DFT results

second TS in the Si-O bond-breaking reaction of the SiO2 model cluster SiF3-OSiH3 with H2F3⁻(aq), 3 further explicit waters, etchant at 1 mol/L, associative path; at this point: Si-F forms and 4 H transfers
functional: ωB97M-V/SMD//B3LYP-D4
WBI of the Si–O bond to the leaving group: 0.62
partial charge on the central Si from IAO population analysis: 2.03 e
net atomic charge of the leaving O from IAO population analysis: -1.00 e
Wiberg index of the developing Si···F bond: 0.09